Simulation summary

When the (100) orthorhombic iron disulfide surface (thickness t = 4.4 Å) is calculated with r2SCAN meta-GGA, the calculated bandgap energy is 0.0 eV.

When Sc2TaB2 (space group C2/c, no. 15) is calculated with HSEsol, the calculated bandgap energy is 0.0 eV.